Calculated properties

Q: What does r²SCAN give for an O atom (bonded to 4 In; 3.94 Å from the defect) at an O vacancy with one H 2.3 Å away (charge -1; as H on metal; the missing O was bonded to 1 In and 2 Zn; the metals nearest to the vacant site are Zn at 1.5 Å, Zn at 1.6 Å, In at 1.8 Å, In at 3.0 Å and In at 3.7 Å) in non-crystalline In-Zn oxide of metal composition In:Zn = 5:1 (remark: not checked against measurements; a learned potential made the glass; it may ionize in a larger cell; metals trap two of the electrons, and in HSE06 such forms are almost never as stable as charge +1; without the cell's charged background, about 0.2 eV higher per unit of positive charge; with the core hole its sign may differ)?
A: The initial-state O 1s core-level shift (CLS) from the mean O binding energy in the defect-free film is -0.14 eV and the initial-state O 1s core-level shift (CLS) from the same atom's binding energy in the pristine structure is -0.03 eV.

Q: What does DFT-LDA give for SrHfO3 (perovskite, 8 f.u.) with W-for-Hf substitution (×1) and Sr vacancy (×1) (stress-free P1 cell, most stable ordering found, pseudocubic frame with a ≤ b ≤ c, single-domain state at 0 K, strain held fixed) (remark: the same calculation in r2SCAN+rVV10 missed its lab check; the cell is polar, so this may be a frozen ferroelectric's response)?
A: The lowest principal value of the static dielectric constant κ is 28.3, the principal static dielectric constant ε_2 (ε_1 ≤ ε_2 ≤ ε_3) is 36.0 and the largest principal static dielectric constant is 37.9.

Q: What does r²SCAN give for a Zn atom (bonded to 4 O; 2.72 Å from the defect) at interstitial H (charge -1; as H on metal; nearest metals Zn at 1.6 Å, In at 2.6 Å, Zn at 2.7 Å, Ga at 3.1 Å and Zn at 3.1 Å) in amorphous phase of In-Ga-Zn-O with 5:1:6 cation stoichiometry (remark: such values missed their lab check; a learned potential made the glass; usually not the lowest form at this charge; includes a lasting rearrangement of the glass)?
A: The ⁶⁷Zn quadrupolar coupling constant C_Q is 22.7 MHz and the electric field gradient asymmetry parameter is 0.41.

Q: What does HSE06 on r²SCAN geometries give for an O atom (bonded to 2 In and 1 Ga; 3.54 Å from the defect) at an O vacancy (charge 0; the missing O was bonded to 2 In, 1 Ga and 1 Zn; nearest metals Ga at 2.2 Å, Zn at 2.2 Å, In at 2.3 Å, In at 2.6 Å and In at 3.0 Å) in amorphous phase of In-Ga-Zn-O with 2:1:1 cation stoichiometry (remark: such values missed their lab check; a learned potential made the glass; includes a lasting rearrangement of the glass)?
A: The C_Q(¹⁷O) is 3.52 MHz.

Q: What does r²SCAN with half a core hole give for an O atom (neighbours In at 2.14 Å (which has 5 O), In at 2.19 Å (6 O), In at 2.28 Å (6 O)) in non-crystalline In-Ga oxide of metal composition In:Ga = 3:1 (melt-quench model no. 6, without defects, 1 eV smearing, energy calibration from the experimental ZnO peak position) (remark: such values missed their lab check; a learned potential made the glass)?
A: The O K-edge absorption threshold (taken at a cross-section of 0.25 Mb) is 530.91 eV, the E_centroid (O K-edge XAS, 528–548 eV) is 537.64 eV, the location of the 1st of 2 maxima in the O K-edge absorption cross-section is 533.6 eV and the O K-edge NEXAFS peak energy (2nd peak out of 2) is 537.8 eV.

Task: estimate the result of a mean-field microkinetic model on RPBE//rev-vdW-DF2 (worse than guessing on published processes) for thermal ALD of Ti5Si3 on Si/Ti-terminated Ti5Si3(0001) from Ti(CH3CH(CH3)O)4, then Si2H6 (doses: 10 Pa for 2 s then 100 Pa for 10 s, with 5 s purges) (remark: this model missed its lab check; the model has no sink for the precursor's carbon, so any that stays limits growth; no growth of Ti5Si3; that may be false, as this functional puts deposition too far uphill).
Answer: net growth per cycle (GPC) of Si at 400 °C 0.00 atoms/nm² and net growth per cycle (GPC) of Ti at 400 °C 0.00 atoms/nm²

Q: What does r²SCAN+rVV10 give for the etch step (*N)2(*NH)Si(OCH3) + HCl(g) → (*N)2(*NH)SiCl + CH3OH(g) (HCl replacing OCH3) on β-Si3N4(0001) with 6.0 NH2 and 6.0 NH per nm² (1.50 nm² cell) (remark: not checked against measurements)?
A: The ΣE(isolated products) − ΣE(isolated reactants) is 0.09 eV, the adsorbed product complex energy with respect to the isolated reactants is -0.31 eV and the desorption energy E_des of the volatile product is 0.40 eV.

Task: estimate the r²SCAN on HSE06 geometries result for the Sn-Cu pair (Sn_{Si}–Cu_{i}) in alpha-quartz SiO2 (charge 0, spin 1/2, about C1 symmetry, nucleus: Si with 4 O at 1.59 to 1.62 Å, 3.21 Å from the atom with the most spin) (remark: this charge is never the stable one; the isotropic part lacks core polarization).
Answer: isotropic ²⁹Si hyperfine parameter A_iso -3.67 MHz and A_dip(²⁹Si) (A∥ = A_iso + 2A_dip) -1.22 MHz

Q: What does r²SCAN give for an O atom (bonded to 3 Ga; 3.54 Å from the defect) at interstitial H (charge -1; as H on metal; nearest metals Ga at 1.6 Å, Ga at 1.7 Å, Ga at 2.8 Å, Ga at 3.0 Å and Ga at 3.1 Å) in non-crystalline Ga-Zn oxide of metal composition Ga:Zn = 5:1 (remark: such values missed their lab check; a learned potential made the glass; usually not the lowest form at this charge)?
A: The C_Q(¹⁷O) is 5.63 MHz and the electric field gradient asymmetry parameter is 0.53.

Q: What does GGA-PBEsol give for a 3-atom Mn cluster on bare β-Mo2N(001) (remark: the same calculation in r2SCAN+rVV10 missed its lab check; reactions weren't searched for, so a lower one may exist)?
A: The energy of a surface-bond-breaking form relative to the ground-state intact form is -0.68 eV.

Q: What does HSE06-D3(BJ)//r²SCAN+rVV10 give for the reaction La* + 3 F* + 3 NH3(g) → La vacancy + La(NH2)3(g) + 3 HF(g) at a top La atom (originally bonded to 9 F) on LaF3(0001) (1.33 nm² cell) (remark: r2SCAN+rVV10 missed its lab check on which materials etch)?
A: The ΔE_rxn per atom removed (overall reaction) is 10.39 eV.

Q: What does PBEsol on r²SCAN+rVV10 geometries give for a short-circuited TiN(111)/HfO2(001)/TiN(111) capacitor with a polar Pca2_1 film and Ti-terminated electrodes (film thickness 8 cation planes, misfit strain taken up by rock-salt TiN, sharp interfaces, no domain walls, P measured from cubic fluorite) (remark: not checked against measurements)?
A: The out-of-plane electric field in the film (negative when opposite to the polarization) is 0.8 MV/cm.